formula & symmetry & case & functional & remark & formation enthalpy [eV atom⁻¹] \\
\hline
As4BeSi2Zn & C2 & - & PBEsol & - & -0.17 \\
Hf5P8Sc3 & R-3m & - & PET-OMat-S (machine-learned potential) & - & -1.38 \\
S2SeTe3Ti3 & R3 & - & HSE06+D3(BJ) & doubtful: it includes the strain energy of another functional's geometry & -1.13 \\
Al2Ga3N3As2 & C2 & - & vdW-DF-cx & doubtful: it includes the strain energy of another functional's geometry & -0.59 \\
Al4AsInP4 & Imm2 & - & r2SCAN+D4 & - & -0.63 \\
Co2SnZr2 & Cmmm & - & HSE06 & doubtful: it includes the strain energy of another functional's geometry & -0.23 \\
Ti6Co7Al16 & Fm-3m & - & MACE-MPA-0 (machine-learned potential) & - & -0.52 \\
AuZn5 & P21/m & - & PET-MAD-S 1.6 (machine-learned potential) & doubtful & -0.10 \\
Ba2Sr3Nb4O15 & P3m1 & - & HSE06 & - & -3.08 \\
Be2Y2SiO7 & P-421m & - & HSE06 & - & -3.32 \\
AgCa3Cu7Zn & R-3m & - & PET-OMAD-S (machine-learned potential) & - & -0.13 \\
Ag5Cu3 & I4mm & - & PBEsol & - & 0.07 \\
ZrNbFe2AsP & Pmn21 & - & LDA & doubtful: it includes the strain energy of another functional's geometry & -0.97 \\
HfSbTe4 & C2/m & ultrathin sheet, 1 layer & r2SCAN+D3(BJ) & - & -0.40 \\
IrLuSn & P-62m & - & BEEF-vdW & doubtful: it includes the strain energy of another functional's geometry & -0.77 \\
La2N4W & Fddd & - & PET-MAD-S 1.6+D3(BJ) (machine-learned potential) & - & -1.48 \\
NaTiAlTaO6 & R3 & - & WC & doubtful: it includes the strain energy of another functional's geometry & -2.70 \\
AlGe5Ru4 & Amm2 & - & PET-OMat-S (machine-learned potential) & - & -0.16 \\
AuSbSn & P213 & - & TM & doubtful: it includes the strain energy of another functional's geometry & -0.11 \\
Ir2CoNi & I4/mmm & - & MACE-MPA-0 (machine-learned potential) & - & 0.05 \\
C4MgSr & C2/m & - & PBEsol & - & 0.28 \\
La4SSe7 & P1 & - & HSE06 & - & -1.99 \\
HHgI & P1 & ultrathin sheet, 1 layer & PBEsol+D3 & doubtful: it includes the strain energy of another functional's geometry & -0.25 \\
V2WSi3Ge3 & C2 & - & MACE-MPA-0 (machine-learned potential) & - & -0.24 \\